{"compound": "alpha-quartz silicon(IV) oxide", "space_group": "P3_221", "system": "B–C defect pair (BSi–CO), charge +1, C1 symmetry, local vibrational mode: the highest of 4, mainly a stretch of O-C", "method": "RPBE at r²SCAN's lattice", "remark": "its lab check passed, but had no case like this", "vibrational frequency in the harmonic approximation [cm-1]": 1451}
{"compound": "a-InGaO (In:Ga = 1:1)", "system": "O atom (bonded to 1 In and 2 Ga at 1.81 to 2.12 Å) (the higher in coupling of 2 such), defect-free, quenched sample 4", "method": "r2SCAN", "remark": "such values missed their lab check; a learned potential made the glass", "¹⁷O C_Q [MHz]": 6.48, "electric field gradient asymmetry parameter": 0.39}
{"compound": "initially clean cubic TaN(100) after adsorption of 15.6 F atoms per nm²", "system": "0.77 nm² cell", "method": "r²SCAN+rVV10", "remark": "a rebuilt layer, which a real surface needn't reach; from a provisional projection; r2SCAN+rVV10's magnetism here may be an artefact; the slab may be too thin; the starting surface has a lower form", "mean Ta–N back-bond ICOHP on the unmodified surface (bonds that stay intact, surface Ta later lifted and bonded to 1 added F) [eV]": -3.28, "bond-averaged ICOHP after modification between a lifted surface Ta bound to 1 added F and the N neighbours to which it is still back-bonded [eV]": -3.86}
{"compound": "hydroxylated m-HfO2(-111) slab with 2.3 singly coordinated and 2.3 bridge-bonded OH groups per nm² of surface", "system": "surface Hf atom (bonded to 6 O, and to Cl of the adsorbate; 1.6 Å below the adsorbate-free surface's top heavy atom) beside intact adsorbed SiMe3Cl, coverage 0.76 per nm²", "method": "HSE06 ΔSCF on r²SCAN+rVV10 geometries", "remark": "its lab check passed, but had no case like this; at best metastable, as a reacted form is lower; less sure for a transition metal in a compound", "binding energy offset of the hafnium 4f7/2 photoemission peak from the substrate's own peak [eV]": 0.32}
{"compound": "single As-for-Ru substitution 1.3 Å under the terminating Al plane of RuAl(100)", "method": "BEEF-vdW on rescaled rev-vdW-DF2 geometries", "remark": "the same calculation in rev-vdW-DF2 missed its lab check on pure metals; metastable, as the impurity lies over 1 eV lower away from the site", "energy change on replacing one ruthenium atom with arsenic drawn from gaseous AsH3 less 3/2 H2, the removed atom going to solid ruthenium [eV]": 1.38, "segregation energy relative to the equivalent site 4.3 Å below the surface (negative if this site is favored) [eV]": 0.80}
{"compound": "aqueous-phase reaction between H2O and SiF2(OH)(OSiH3) forming SiH3(OH) and SiF2(OH)2", "system": "undissociated molecules at 1 mol/L in pure water, no explicit solvent", "method": "PBE0-D3(BJ)/SMD//B3LYP-D4", "remark": "checked against only a few measurements", "change in Gibbs energy on reaction at 25 °C [kJ/mol]": 1.5}
{"compound": "the reaction CHCCHCHCHC* → CCHCHCHC* + CH* on Ru/Si-terminated CsCl-type RuSi(110)", "method": "r²SCAN+rVV10//rev-vdW-DF2", "remark": "the same calculation in rev-vdW-DF2 missed its lab check; the barrier may be too low, as DFT didn't follow the whole path", "activation energy from the adsorbed reactant [eV]": 1.56}
{"compound": "gaseous Hf(tBu)(OMe)3", "system": "name: (tert-butyl)trimethoxohafnium", "method": "B2GP-PLYP-D3(BJ)//ωB97X-D3(BJ)", "remark": "not checked against measurements", "first vertical ionization energy [eV]": 7.73, "adiabatic ionization energy (AIE) [eV]": 6.92}
{"compound": "one N atom replacing one O atom in amorphous In-Ga-Zn oxide (In:Ga:Zn atomic ratio 5:1:6)", "system": "at an O site originally bonded to In at 2.14 Å, In at 2.20 Å, In at 2.21 Å", "method": "HSE06 (relaxed in HSE06)", "remark": "a learned potential made the glass; not checked against measurements, and a related check on crystals missed; one site in one model", "(+1/0) level's depth below the conduction band minimum [eV]": -0.05, "(0/−1) level's depth below the conduction band minimum [eV]": 0.57, "(+1/−1) level relative to the valence band maximum [eV]": 1.98, "(+1/0) level relative to the valence band maximum [eV]": 2.29, "(0/−1) level relative to the valence band maximum [eV]": 1.67}
{"compound": "gas-phase reaction WOBr → WO + Br", "method": "CCSD(T)//PBE0-D3(BJ)", "remark": "not checked against measurements; spin-orbit coupling is treated only roughly; a ground state's spin is unsure", "ΔH_298K of reaction [kJ/mol]": 364.9}
{"compound": "w-Zn0.67Mg0.33O with 12.5% Y and 6.25% compensating vacancies on the cation sublattice", "system": "stress-free, one quasi-random Zn23Mg16Y6O48 cell, single domain", "method": "LDA", "remark": "the same calculation in r2SCAN+rVV10 missed its lab check", "d33,f of a substrate-clamped film along the c axis [pm/V]": 10.59}
{"compound": "TiSi2", "space_group": "Fddd", "system": "interstitial In", "method": "r2SCAN", "remark": "not checked against measurements; it pushes an atom of Si off its site", "dissolution energy of In, referenced to bulk In [eV]": 3.82}